Computed values

1. Rh2GeAs in P21/m: r2SCAN meta-GGA mean Bader basin volume (Rh) 16.0 Å³, mean Bader basin volume (Ge) 14.1 Å³, mean Bader basin volume (As) 15.4 Å³
2. La4In3Ga in Pmm2, #25: r2SCAN meta-GGA mean Bader basin volume (La) 27.9 Å³, mean Bader basin volume (In) 37.2 Å³, mean Bader basin volume (Ga) 32.8 Å³
3. MgNi2O4 in Cmcm: r²SCAN+U mean Bader basin volume (Mg) 4.7 Å³, mean Bader basin volume (Ni) 7.4 Å³, mean Bader basin volume (O) 10.8 Å³
4. K2NbO2F3 in Pnma, #62: r2SCAN meta-GGA mean Bader basin volume (K) 19.4 Å³, mean Bader basin volume (Nb) 9.1 Å³, mean Bader basin volume (O) 16.9 Å³, mean Bader basin volume (F) 15.6 Å³
5. V12IrSn3 in Pmmm, #47: r2SCAN meta-GGA mean Bader basin volume (V) 12.3 Å³, mean Bader basin volume (Ir) 23.3 Å³, mean Bader basin volume (Sn) 22.1 Å³
6. Ni2SiO4 in Fd-3m: r²SCAN+U mean Bader basin volume (Ni) 8.2 Å³, mean Bader basin volume (Si) 2.9 Å³, mean Bader basin volume (O) 11.5 Å³
7. BaCa(HPO4)2 in P21/c, #14: r2SCAN meta-GGA mean Bader basin volume (Ba) 24.3 Å³, mean Bader basin volume (Ca) 11.8 Å³, mean Bader basin volume (H) 1.2 Å³, mean Bader basin volume (P) 2.8 Å³, mean Bader basin volume (O) 15.5 Å³
8. U2Co3Al in P63/mmc: r2SCAN meta-GGA mean Bader basin volume (U) 18.7 Å³, mean Bader basin volume (Co) 14.5 Å³, mean Bader basin volume (Al) 6.6 Å³